{"formula": "Ge2 Ta1 Ti2 Zr1", "sg": "#99", "case": "Hf_{Ti} defect, sublattice concentration 1/8", "xc": "DFT (r2SCAN)", "cell length a [Å]": 3.739, "unit-cell edge length c [Å]": 7.417, "avg. dopant–NN distance (8 neighbors) [Å]": 2.715, "relative change in mean atomic volume [%]": 1.306}
{"formula": "Co3 Pd1", "sg": "#194", "xc": "hybrid DFT (HSE06)", "remark": "doubtful: it includes the strain energy of another functional's geometry", "E_form [eV per atom]": -0.13}
{"formula": "As1 Hf2 Ni1", "sg": "#11", "xc": "HISS", "calculated energy gap [eV]": 0.00}
{"formula": "Cu2 Si2 Y1", "sg": "#139", "case": "(100) slab, thickness t = 7.9 Å", "xc": "hybrid DFT (HSE06)", "work function φ [eV]": 4.17}
{"formula": "ordered In0.2Ga0.8P0.4Sb0.6", "sg": "#8", "case": "Sn_{Sb} defect (next to 2 Ga and 2 In), sublattice concentration 1/9", "xc": "hybrid DFT (HSE06)", "density of electronic states g(E) within roughly 0.4 eV on either side of the Fermi level [states/eV per atom]": 0.053}
{"formula": "BSi2As", "sg": "I-42d", "xc": "PBEsol+D3(BJ)", "remark": "doubtful: it includes the strain energy of another functional's geometry", "E_form [eV per atom]": -0.07}
{"formula": "spinel MnFe2O4", "sg": "Fd-3m", "case": "Ru substituting for Fe, 1 in 8", "xc": "PBEsol+DMFT", "largest persistent d-electron local moment in the paramagnet [Bohr magnetons]": 4.807, "largest instantaneous d-shell magnetic moment [Bohr magnetons]": 4.826}
{"formula": "Sc6RuP2", "sg": "P-62m", "xc": "r2SCAN+rVV10+SOC", "E_form [eV per atom]": -0.93}
{"formula": "Mg1 Ru5 Y6", "sg": "#71", "case": "(001) slab, thickness t = 7.2 Å", "xc": "hybrid DFT (HSE06)", "density of electronic states g(E) within roughly 0.2 eV on either side of the Fermi level [states/eV per atom]": 0.563}
{"formula": "P2 Se1", "sg": "#11", "case": "Si_{P} defect (next to 3 P), sublattice concentration 1/16", "xc": "vdW-DF", "remark": "doubtful: it includes the strain energy of another functional's geometry", "ΔE_sub [eV]": 0.56}
{"formula": "Mg2SeI2", "sg": "P-3m1", "xc": "rVV10", "elastic constant C44 [GPa]": 7.96, "Poisson's ratio νH in the Hill approximation": 0.272}
{"formula": "As2 Be1", "sg": "#15", "case": "Pb_{As} defect (site 2 of 5), sublattice concentration 1/16", "xc": "DFT-PBEsol", "ΔE_sub [eV]": 1.37}
{"formula": "ordered Hf0.5Zr0.5Nb2MoB4", "sg": "#10", "xc": "SevenNet-l3i5 (machine-learned potential)", "E_form [eV per atom]": -0.50}
{"formula": "Se3 Sr1 Zr1", "sg": "#62", "xc": "DFT (r2SCAN)", "cell length a [Å]": 9.041, "b [Å]": 3.987, "unit-cell edge length c [Å]": 14.56}
{"formula": "Co1 Cu2 Pd6", "sg": "#71", "xc": "EAM (force field)", "transverse elastic wave velocity in the polycrystal [km s⁻¹]": 2.163, "ΘD (elastic) [K]": 302.4}
{"formula": "ordered Cd0.5Zn0.5S0.8Te0.2", "sg": "#1", "case": "Sb_{Cd} defect (site 5 of 5), sublattice concentration 1/10", "xc": "DFT (r2SCAN)", "cell length a [Å]": 4.092, "b [Å]": 8.208, "unit-cell edge length c [Å]": 14.74, "avg. dopant–NN distance (4 neighbors) [Å]": 2.759, "relative change in mean atomic volume [%]": 0.936}